Calculated properties

At the HSE level, MgCdHg2Se4 (P3m1) shows a calculated smallest direct gap of 0.588 eV.
At the GGA-PBEsol level, NaAlSi (P4/nmm) (+2% equibiaxial strain in (001)) (remark: without LO-TO splitting) shows a highest zone-center phonon frequency of 384 cm⁻¹.
According to rev-vdW-DF2, ZnS2C2Se6F6 (R-3) (pressurized to 6 GPa) has a density of states within about 0.4 eV of the Fermi level of 0.180 states/eV per atom.
At the B1WC level, Mg2Zn2S3Se (Cmm2) shows a calculated smallest direct gap of 3.363 eV.